Calculated properties

Q: What does SCAN give for AlGa3Sb4 (P-43m) (remark: doubtful: it includes the strain energy of another functional's geometry)?
A: The enthalpy of mixing ΔH_mix from the F-43m end members GaSb and AlSb is 2.777 meV per atom.

Task: estimate the DFT-LDA result for Al3GaSb4 (P-43m) (remark: doubtful: it includes the strain energy of another functional's geometry).
Answer: enthalpy of mixing ΔH_mix from the F-43m end members GaSb and AlSb 3.131 meV per atom